Q: What does ωB97X-D3(BJ) give for gaseous (CH2SiCl2)2⁻ (doublet, anion of: 1,1,3,3-tetrachloro-1,3-disilacyclobutane)?
A: The shortest bond distance r(Si–Cl) is 2.079 Å, the largest bond distance r(Si–Cl) is 2.282 Å, the shortest bond distance r(Si–C) is 1.846 Å, the largest bond distance r(Si–C) is 1.936 Å and the bond distance d(C–H) is 1.088 Å.

Task: estimate the r²SCAN result for an O atom (bonded to 1 In, 1 Ga and 2 Zn; 3.61 Å from the defect) at an O vacancy holding two H (charge 0; as two H on metals; the missing O was bonded to 1 Ga and 3 Zn; nearest metals Ga at 1.8 Å, Zn at 2.0 Å, Zn at 2.2 Å, Zn at 2.2 Å and Ga at 3.0 Å) in amorphous mixed oxide of indium, gallium and zinc in the atomic proportions 1:3:2 (remark: not checked against measurements; a learned potential made the glass; with the core hole its sign may differ).
Answer: O 1s BE shift (initial state only) vs. mean O BE of the defect-free film 0.05 eV and initial-state O 1s core-level binding energy shift relative to the same atom in the defect-free structure 0.13 eV

Q: What does harmonic transition-state theory on r²SCAN+rVV10//rev-vdW-DF2 give for the MoO(OH)I$_2$* + H* → MoOI$_2$* + H$_2$O* step on the (111) surface of Mo (remark: the same calculation in rev-vdW-DF2 missed its lab check on barriers; the barrier may be far too high, as the path may not begin at the reactant's lowest pose; probably too high; only an estimate, as no saddle converged)?
A: The log10(k$_f$/s⁻¹) at 200 °C, per site at unit coverages is -14.0, the log10(k$_f$/s⁻¹) at 300 °C, per site at unit coverages is -9.1 and the log10(k$_f$/s⁻¹) at 400 °C, per site at unit coverages is -5.6.

Q: What does optB86b-vdW on r²SCAN geometries give for silicon diffusing by the vacancy mechanism in RuAl (ruthenium aluminide) (space group Pm-3m) (Al sublattice, paired with V_Al, rich limits at the elemental references or the onset of spontaneous vacancy formation, other compounds not considered) (remark: the same calculation in r2SCAN missed its lab check; a structure wasn't relaxed in its final electronic state; an upper bound; the vacancy wasn't relaxed in its final electronic state; diffusion in real samples may be far faster)?
A: The diffusion activation energy at the equilibrium vacancy concentration under Ru-rich conditions is 5.36 eV and the diffusion activation energy at the equilibrium vacancy concentration under Al-rich conditions is 6.62 eV.